Simulation summary

Li2BiInTe4 (I-42m) by HSE06 => theoretical band gap 0.51 eV
NaGeNbO5 (Cc) by r²SCAN => theoretical band gap 3.69 eV
LaZnPO (R-3m) by DD-RSH-CAM with spin-orbit coupling => theoretical band gap 2.19 eV; vs experimental value: LaZnPO (phase not stated): optical gap = 1.7 eV (direct allowed; weak absorption tail below 3 eV, assigned with bulk data and calculations, optical absorption)
Ca2CdBiAs (Cmc21) by HSE06 => theoretical band gap 0.86 eV
RePt6Cu2 (P-3m1) by PBEsol => theoretical band gap 0.00 eV
NaIO3 (sodium iodate) (Pnma) by DD-r2SCANH with spin-orbit coupling => theoretical band gap 6.57 eV
ScTcRu2 (Fm-3m) by r²SCAN => theoretical band gap 0.00 eV
Na2Sr2O3 (R-3m) by HSE06 => theoretical band gap 4.60 eV
SnP2O7 (stannic pyrophosphate) (R-3) by HSE06 => theoretical band gap 6.36 eV
Hf3Cl10 (C2/m) by r2SCAN+rVV10 => theoretical band gap 0.90 eV
KC2N3 (potassium dicyanamide) (P2/c) by DD-RSH-CAM => theoretical band gap 5.58 eV
SrMg4 (I4/mmm) by r²SCAN => theoretical band gap 0.00 eV
SrMgAsF (P4/nmm) by r²SCAN => theoretical band gap 1.94 eV
La3P2I (P-3m1) by r2SCAN+rVV10 => theoretical band gap 0.00 eV
AgCd2AlTe4 (I-42m) by r2SCAN+rVV10 => theoretical band gap 1.41 eV
CaSnAs (P4/nmm) by r²SCAN => theoretical band gap 0.00 eV
YThAs2 (R-3m) by r²SCAN => theoretical band gap 0.00 eV
BaPbAlNbO6 (F-43m) by HSE06 => theoretical band gap 4.19 eV
Ho2ZnTiO6 (P2_1/m) by HSE06 (remark: 4f levels left out) => theoretical band gap 4.07 eV
Ag2HF3 (P-1) by r²SCAN => theoretical band gap 1.14 eV
Li2CaTa2O7 (I4/mmm) by HSE06 => theoretical band gap 3.68 eV
Tl4V2O7 (thallium pyrovanadate) (R-3m) by r²SCAN => theoretical band gap 2.83 eV
MgZnGeSe4 (I-4) by HSE06 => theoretical band gap 2.87 eV
KNH2 (potassamide) (P2_1/m) by HSE06 => theoretical band gap 3.70 eV